Sn3Pb (Pm-3m) | LAK | enthalpy of mixing ΔH<sub>mix</sub> with respect to pure Fm-3m lead and Fm-3m tin: -4.821 meV atom⁻¹
SnPb<sub>3</sub> (Pm-3m, No. 221) | GGA-PBEsol (remark: doubtful) | enthalpy of mixing ΔH<sub>mix</sub> with respect to pure Fm-3m lead and Fm-3m tin: 10.86 meV atom⁻¹ | shear sound speed (polycrystalline): 1.100 km s⁻¹ | Debye temperature (elastic): 120.1 K